Cu (111), bare, reaction [C7H8N]* + HfCl4 → Cl* + [C7H8N]HfCl3 at a full inhibitor layer of p-toluidine (bound by toluidine → C7H8N* + ½ H2; 4.0 per nm²), less one molecule per cell,, 1.48 nm² supercell by optB88-vdW//r2SCAN+rVV10 (remark: not checked against measurements; from a constrained structure, not a true saddle; the products lie above the transition state; the top may be a constrained point on the way into the layer) → E_TS relative to the separated reactants 0.06 eV
amorphous SiO₂ with 4.1×10¹⁴ OH/cm², reaction [C10H22Si]H* + RuO4 → [C10H22Si]ORuO2(OH)* at a full inhibitor layer of (dimethylamino)dimethyl(octyl)silane (bound by SiMe2(nOct)(NMe2) + H* → SiC10H23* + C2H7N; 2.8 per nm²), less one molecule per cell,, 1.45 nm² supercell by r2SCAN+rVV10 (remark: not checked against measurements; one patch of a glass that a learned potential made; the reference layer relaxed to a lower form; the slab has a lower form) → E_TS relative to the separated reactants 0.54 eV, ΔE‡ (from the adsorbed state) 0.99 eV, energy change of reaction from isolated reactants to adsorbed products -1.20 eV